Calculated properties

Na17CaMg18IrBi17(001) slab in No. 99
functional: r2SCAN
remark: on the Na side of (001), next to Ir
barrier to splitting gaseous CH4 in r2SCAN: 0.47 eV
barrier to splitting adsorbed CH4 in r2SCAN: 0.56 eV
transition-state energy for splitting CH4 in r2SCAN: 0.47 eV
energy of CH4's fragments side by side in r2SCAN: -0.60 eV

ordered Mg0.25Zn0.75O(010) slab in No. 26
functional: r2SCAN
remark: on (010), C next to Zn, H to O
barrier to splitting gaseous CH4 in r2SCAN: 0.77 eV
barrier to splitting adsorbed CH4 in r2SCAN: 0.95 eV
transition-state energy for splitting CH4 in r2SCAN: 0.77 eV
energy of CH4's fragments side by side in r2SCAN: 0.17 eV

AcNiIrInGa in P4/nmm, (112) surface
functional: r2SCAN
remark: on (112), next to Ni
barrier to splitting gaseous CH4 in r2SCAN: 0.90 eV
barrier to splitting adsorbed CH4 in r2SCAN: 1.10 eV
transition-state energy for splitting CH4 in r2SCAN: 0.90 eV

IrPt4Cu9Ga2 in P4/mmm, (221) surface
functional: r2SCAN
remark: on (221), next to Ir
barrier to splitting gaseous CH4 in r2SCAN: 0.23 eV
barrier to splitting adsorbed CH4 in r2SCAN: 0.31 eV
transition-state energy for splitting CH4 in r2SCAN: 0.23 eV

Y2Ru2Sn in Immm, (001) surface
functional: r2SCAN
remark: on (001), C next to Y, H to Ru and Y
barrier to splitting gaseous CH4 in r2SCAN: 0.72 eV
barrier to splitting adsorbed CH4 in r2SCAN: 0.87 eV
transition-state energy for splitting CH4 in r2SCAN: 0.72 eV
energy of CH4's fragments side by side in r2SCAN: -0.24 eV

LaTh(101) slab in No. 123
functional: r2SCAN
remark: on (101), next to La
barrier to splitting gaseous CH4 in r2SCAN: 0.91 eV
transition-state energy for splitting CH4 in r2SCAN: 0.91 eV

CaThB4C4(001) slab in No. 128
functional: r2SCAN
remark: on (001), with the saddle 0.08 eV below the gas
barrier to splitting gaseous CH4 in r2SCAN: 0.00 eV

ScTaIr2SnTe(112) slab in No. 115
functional: r2SCAN
remark: on (112), C next to Ir and Sc, H to Ir
barrier to splitting gaseous CH4 in r2SCAN: 0.19 eV
barrier to splitting adsorbed CH4 in r2SCAN: 0.48 eV
transition-state energy for splitting CH4 in r2SCAN: 0.19 eV
energy of CH4's fragments side by side in r2SCAN: -0.64 eV